Calculated properties

Q: What does GW (G0W0 from r2SCAN) give for ordered Zr0.75Ti0.25O2 [I-42m] (-0.8% biaxial strain parallel to (001))?
A: The calculated direct band gap is 5.519 eV.

Q: What does SevenNet-l3i5 (machine-learned potential) give for Fe4CoZn5 [P4/mmm]?
A: The E_form is -0.04 eV atom⁻¹.

Task: estimate the DFT-r2SCAN result for Li6PO5F [F-43m].
Answer: median photon energy of the optical transitions 12.59 eV

Q: What does SevenNet-0 (machine-learned potential) give for CdHg2ZnS4 [C2]?
A: The average volume per atom is 25.1 Å³/atom.